According to diffusion Monte Carlo on cohesion (with LDA's fixed nodes, against r2SCAN), LiBeAsO₄ [R3] has a DMC correction to the cohesive energy of 0.00 eV atom⁻¹.